First-principles data

substitutionally H-doped MgZnO2 (Pmc21, 6.25% of O sites, 2.6×10²¹ cm⁻³) (ordered alloy, periodic array of neutral dopants, site beside 2 Mg and 2 Zn, at the undoped r2SCAN lattice, site symmetry m) was studied in r²SCAN (remark: not checked against measurements; another form is close in energy, and other methods may prefer it), where its shift of the Fermi level relative to the conduction band edge due to spin-orbit coupling (rigid-band undoped host, same electron count) equals -0.001 eV.